First-principles data

With r2SCAN+rVV10, we obtain for TaI5 on an otherwise clean Cu(111) surface (molecularly adsorbed at 1.14 per nm²) a net Bader charge on the adsorbate of -0.33 e and a work function change on adsorption of 0.08 eV. With r2SCAN+rVV10, we obtain for Ti(NMe2)4 adsorbed on Si0.5Ge0.5(100)-(2×1), with one H on each dimer atom (molecularly adsorbed at 0.82 per nm²) (remark: one random arrangement of the alloy) a net Bader charge on the adsorbate of 0.00 e and a vacuum level shift on adsorption of -0.23 eV. With rev-vdW-DF2, we obtain for SiN(CH3)2 adsorbed on Si-terminated Mo5Si3(110) a net Bader charge on the adsorbate of 0.08 e, a work function change on adsorption (one adsorbate per 1.01 nm²) of -0.80 eV and a highest harmonic wavenumber of the adsorbate of 3010 cm-1. With r2SCAN+rVV10, we obtain for CO2 adsorbed on α-cristobalite SiO2(101) with 4.9 Si-CH3 per nm² (coverage 0.61 per nm², intact) (remark: at best metastable, as a reacted form is lower in r2SCAN+rVV10) a net Bader charge on the adsorbate of -0.02 e and a vacuum level shift on adsorption of 0.03 eV. With r2SCAN+rVV10, we obtain for atomic H adsorbed on TiN(111), with a full layer of O in the places of the next N, and H on one O in three (coverage 1.08 per nm²) (remark: an idealized termination; at best metastable, as a reacted form is lower in r2SCAN+rVV10) a net Bader charge on the adsorbate of 0.59 e, a work function change on adsorption of -0.52 eV and a magnitude of the adsorbate's Hirshfeld spin moment of 0.00 μB. With rev-vdW-DF2, we obtain for CH3C(CH)N adsorbed on Al/Ni-terminated NiAl(110) a net Bader charge on the adsorbate of -1.84 e, a work function change on adsorption (one adsorbate per 0.94 nm²) of -0.60 eV and a highest harmonic wavenumber of the adsorbate of 3030 cm-1. With r2SCAN+rVV10, we obtain for adsorbed acacH (enol) on the bare AlN(10-10) surface (molecularly adsorbed at 1.08 per nm²) (remark: at best metastable, as a reacted form is lower in r2SCAN+rVV10) a net Bader charge on the adsorbate of -0.70 e and a vacuum level shift on adsorption of -0.65 eV. With rev-vdW-DF2, we obtain for Rh(acac)(cod) adsorbed on Rh(111) precovered with 1.3 acac per nm² (1.57 nm² cell, acac: acetylacetonate, cod: 1,5-cyclooctadiene) a net Bader charge on the adsorbate of -0.30 e, a work function change on adsorption of -0.74 eV and a highest harmonic wavenumber of the adsorbate of 3061 cm-1. Calculations on ZrCp(NMe2)3 adsorbed on amorphous HfO2 with 6.7 OH per nm² (coverage 0.84 per nm², intact) with r2SCAN+rVV10 (remark: one small patch, and a learned potential made the glass; a bond of the surface opens) yield a net Bader charge on the adsorbate of 0.03 e and a vacuum level shift on adsorption of -0.13 eV. Calculations on AlH2(N(CH3)3) adsorbed on the W(110) surface with rev-vdW-DF2 (remark: some starts fell apart, so it may be short-lived) yield a net Bader charge on the adsorbate of 0.47 e, a work function change on adsorption (one adsorbate per 1.14 nm²) of -1.93 eV and a highest harmonic wavenumber of the adsorbate of 3046 cm-1. With r2SCAN+rVV10, we obtain for H2 on an otherwise clean Mo(110) surface (molecularly adsorbed at 0.89 per nm²) (remark: at best metastable, as a reacted form is lower in r2SCAN+rVV10) a net Bader charge on the adsorbate of -0.17 e and a work function change on adsorption of -0.13 eV. Calculations on SiH2I2 adsorbed on bare β-Ga2O3(010) (coverage 0.73 per nm², intact) with r2SCAN+rVV10 (remark: partly dissociated, with a bond stretched by over 18%; the surface is metastable, as it has a lower form; at best metastable, as a reacted form is lower in r2SCAN+rVV10) yield a net Bader charge on the adsorbate of 0.54 e and a vacuum level shift on adsorption of -0.12 eV. Calculations on CH3C(CH2)NCH surface species on a CoSi2(111) slab with silicon termination with rev-vdW-DF2 yield a net Bader charge on the adsorbate of -1.12 e, a work function change on adsorption (one adsorbate per 1.12 nm²) of -0.64 eV and a highest harmonic wavenumber of the adsorbate of 3052 cm-1. Calculations on pyrrole adsorbed on hydroxylated α-Al2O3(0001), with 15.3 bridging OH per nm² (molecularly adsorbed at 0.73 per nm²) with r2SCAN+rVV10 yield a net Bader charge on the adsorbate of -0.03 e and a vacuum level shift on adsorption of 0.55 eV. With r2SCAN+rVV10, we obtain for TiCl4 adsorbed on bare Ge(100), with buckled dimers (p(2×2)) (coverage 0.78 per nm², intact) a net Bader charge on the adsorbate of -0.47 e and a vacuum level shift on adsorption of 0.46 eV. Calculations on C2H6 adsorbed on hydroxylated anatase TiO2(001), with 4.7 terminal OH per nm² (coverage 0.78 per nm², intact) with r2SCAN+rVV10 (remark: the real surface's reconstruction is left out) yield a net Bader charge on the adsorbate of 0.01 e and a vacuum level shift on adsorption of -0.10 eV. Calculations on Ta(NH3)I2 adsorbed on the N-terminated (10-11) surface of ε-TaN with rev-vdW-DF2 (remark: some starts fell apart, so it may be short-lived) yield a net Bader charge on the adsorbate of 0.37 e, a work function change on adsorption (one adsorbate per 1.12 nm²) of -0.87 eV and a highest harmonic wavenumber of the adsorbate of 3449 cm-1. With rev-vdW-DF2, we obtain for BO on the Ru/Si-terminated CsCl-type RuSi(110) surface a net Bader charge on the adsorbate of -0.30 e, a work function change on adsorption (one adsorbate per 0.97 nm²) of 0.47 eV and a highest harmonic wavenumber of the adsorbate of 1654 cm-1. Calculations on the CF4/β-Si3N4(0001) adsorption system with site densities of 6.0 per nm² for NH2 and 6.0 per nm² for NH (molecularly adsorbed at 0.67 per nm²) with r2SCAN+rVV10 yield a net Bader charge on the adsorbate of -0.03 e and a vacuum level shift on adsorption of 0.08 eV. Calculations on B atom adsorbed on the Ru(10-11) surface with rev-vdW-DF2 yield a net Bader charge on the adsorbate of -0.14 e, a work function change on adsorption (one adsorbate per 0.93 nm²) of 0.09 eV and a highest harmonic wavenumber of the adsorbate of 564 cm-1. With rev-vdW-DF2, we obtain for cyclo[CCHCHCHCH] adsorbed on Mo/Si-terminated tetragonal MoSi2(110) a net Bader charge on the adsorbate of -1.05 e, a work function change on adsorption (one adsorbate per 1.25 nm²) of -0.42 eV and a highest harmonic wavenumber of the adsorbate of 3136 cm-1. With rev-vdW-DF2, we obtain for Ir(cyclo[C(CHCH3)CHCHCHCH])(chd) adsorbed on Ir(211) (chd: 1,3-cyclohexadiene) a net Bader charge on the adsorbate of -0.11 e, a work function change on adsorption (one adsorbate per 1.82 nm²) of -0.99 eV and a highest harmonic wavenumber of the adsorbate of 3117 cm-1. With r2SCAN+rVV10, we obtain for SiMe3Cl adsorbed on Si(100)-(2×1), with one H on each dimer atom (molecularly adsorbed at 0.85 per nm²) a net Bader charge on the adsorbate of -0.01 e and a vacuum level shift on adsorption of -0.30 eV. Calculations on MoO(NH)(OH)Cl2 on β-Mo2N(001) with both Mo and N atoms in the terminating layer with rev-vdW-DF2 yield a net Bader charge on the adsorbate of -1.62 e, a work function change on adsorption (one adsorbate per 1.08 nm²) of 1.16 eV and a highest harmonic wavenumber of the adsorbate of 3669 cm-1. With rev-vdW-DF2, we obtain for cyclo[C(CH3)(SiCl2)CHCHCHCH] adsorbed on Sc/Si-terminated ScSi(010) (axes c < a < b) (remark: some starts fell apart, so it may be short-lived) a net Bader charge on the adsorbate of -1.07 e, a work function change on adsorption (one adsorbate per 1.16 nm²) of 0.62 eV and a highest harmonic wavenumber of the adsorbate of 3110 cm-1. Calculations on BuPO3H2 adsorbed on bare monoclinic WO3(001) (molecularly adsorbed at 0.92 per nm²) with r2SCAN+rVV10 yield a net Bader charge on the adsorbate of 0.11 e and a vacuum level shift on adsorption of -0.80 eV. With r2SCAN+rVV10, we obtain for SiH4 adsorbate on a fluorinated wurtzite-type ZnO(10-10) slab, 11.9 F atoms/nm² (molecularly adsorbed at 0.75 per nm²) (remark: the surface is metastable, as it has a lower form) a net Bader charge on the adsorbate of 0.07 e and a vacuum level shift on adsorption of -0.29 eV. With rev-vdW-DF2, we obtain for Ti(cyclo[CCHCHCHCH])(CH3)2Cp adsorbed on Si-terminated C54-TiSi2(111) a net Bader charge on the adsorbate of -0.75 e, a work function change on adsorption (one adsorbate per 1.82 nm²) of -0.34 eV and a highest harmonic wavenumber of the adsorbate of 3161 cm-1. With rev-vdW-DF2, we obtain for Al(CH3CH(CH2)CH3)(N(CH3)2) adsorbed on Al-terminated γ-TiAl(110) a net Bader charge on the adsorbate of -0.50 e, a work function change on adsorption (one adsorbate per 1.37 nm²) of -0.40 eV and a highest harmonic wavenumber of the adsorbate of 2996 cm-1. Calculations on Al(CH3)I surface species on an Al3Ta(110) slab with aluminum termination with rev-vdW-DF2 yield a net Bader charge on the adsorbate of -0.28 e, a work function change on adsorption (one adsorbate per 1.4 nm²) of 0.14 eV and a highest harmonic wavenumber of the adsorbate of 3005 cm-1. With rev-vdW-DF2, we obtain for HfCp adsorbed on Hf/N-terminated HfN(100) (remark: the program warned about an electronic state) a net Bader charge on the adsorbate of 0.23 e, a work function change on adsorption (one adsorbate per 1.03 nm²) of 0.59 eV and a highest harmonic wavenumber of the adsorbate of 3153 cm-1. Calculations on HCHO adsorbed on bare RuAl(110) (coverage 1.00 per nm², intact) with r2SCAN+rVV10 yield a net Bader charge on the adsorbate of -0.90 e and a work function change on adsorption of -0.16 eV.